DFT results

PBEsol run on Ga3Ir2Mg2 (space group C2/m, monoclinic), -1.2% biaxial strain in the (001) plane finished: density of states within about 0.2 eV of the Fermi level = 0.361 states/eV per atom, mean in-plane stress, positive in tension = -1.727 GPa
MACE-MPA-0 (machine-learned potential) run on C2GaNb4P (space group P-6m2, hexagonal), at 4.5 GPa finished: volume = 14.0 Å³/atom